Calculations on a sheet of ScSiSe3 (space group R-3) (1 layer) with r2SCAN+D3(BJ) yield an energy of cleavage of 0.31 J m-2. Calculations on a 2D slab of MoReS$_4$ (space group Pmmn) (1L) with rev-vdW-DF2 yield an energy of cleavage of 0.43 J m-2. Calculations on a 2D slab of HfSeTe (space group Cm) (2 layers thick) with r2SCAN+D3(BJ) yield an energy of cleavage of 0.34 J m-2. With r2SCAN+D3(BJ), we obtain for a sheet of CdI2-type VBr2 (space group P-3m1) (1 layer) (remark: not the ground state) an energy of cleavage of 0.24 J m-2.